DFT results

When In3AsN2 in Cmc2_1 is calculated with r2SCAN, the highest phonon frequency at q = 0 for the cell used in the calculation is 531.9 cm⁻¹ and the energy relative to the composition-weighted average of InN and InAs in their P63mc forms is 83.20 meV/atom.
When In3AlN2P2 in Amm2 is calculated with r2SCAN, the highest phonon frequency at q = 0 for the cell used in the calculation is 498.1 cm⁻¹.
We ran r2SCAN on InAlS2Se in Cc and found that its highest phonon frequency at q = 0 for the cell used in the calculation is 457.2 cm⁻¹ and its energy relative to the composition-weighted average of In2S2Se and Al2S2Se in their I41md forms is -3.688 meV/atom.
When LaVO4 in I41/a is calculated with PBEsol, the highest phonon frequency at q = 0 for the cell used in the calculation is 835.3 cm⁻¹.